{"compound": "intermetallic LiNiSn", "space_group": "F4̄3m", "method": "r2SCAN+rVV10", "average volume per atom [Å3/atom]": 17}
{"compound": "Ti₂TaCN₂", "space_group": "P4/nmm", "method": "r²SCAN", "average volume per atom [Å3/atom]": 10}